| Crystal | Symmetry | System | Method | Remark | Result |
|---|---|---|---|---|---|
| Zn6SiGe2O12 | P1, triclinic | - | MACE-MPA-0 (machine-learned potential) | - | VRH shear modulus G 30.28 GPa; VRH-averaged elastic modulus E 83.02 GPa; maximum zone-centre phonon frequency ω_max of the modelled cell 870.8 1/cm; energy of mixing ΔE_mix (reference states: Zn2SiO4 and Zn2GeO4, both in space group R-3) 2.317 meV/atom; Poisson's ratio (Voigt–Reuss–Hill average) 0.371; longitudinal sound speed in the polycrystalline material 5.794 km s⁻¹ |
| Nb4MoGe3 | I4/mcm, tetragonal | (1 0 1) slab, 11.3 Å film | HISS | - | DOS within ~0.2 eV of EF 0.338 states/eV per atom |
| Zr6CuAs2 | P-62m, hexagonal | - | PET-OMAD-S (machine-learned potential) | without LO-TO splitting | highest Γ-point phonon frequency 237 1/cm |
| AgGa3Al | P63mc, hexagonal | neutral Ga vacancy (next to 3 Ag and 9 Ga), 40-atom cell | r²SCAN | - | average displacement of first-nearest-neighbor atoms away from the defect site -0.047 Å; maximum host-atom displacement 0.100 Å |